Within r2SCAN meta-GGA, a Mn_Al center in alpha-alumina in R3̄c (q = +1, 3 unpaired spins) is found to have an on-site IFC of Mn (softest axis) of 32.1 eV/Å², an intermediate principal value of the onsite force-constant tensor Φii of the manganese atom of 34.1 eV/Å² and an on-site force constant of Mn along the stiffest direction of 34.1 eV/Å². Within r2SCAN meta-GGA, a Mn_Mg center in periclase (magnesium oxide) (charge q = 0, 2S = 5) is found to have an on-site IFC of Mn (isotropic) of 12.1 eV/Å². Mn on C's site in diamond (C) (charge +1, 2 unpaired electrons) was studied in r2SCAN meta-GGA, where its on-site IFC of Mn (isotropic) equals 36.9 eV/Å². Mn on Si's site in zinc-blende GeSi in F-43m (ordered model, neutral, 3 unpaired electrons) was studied in r2SCAN meta-GGA (remark: rough, as its electronic state depends on the k-points; sensitive to a small gap between the defect's levels), where its on-site IFC of Mn (softest axis) equals 8.1 eV/Å², its intermediate principal value of the onsite force-constant tensor Φii of the manganese atom equals 8.1 eV/Å² and its on-site force constant of Mn along the stiffest direction equals 10.7 eV/Å².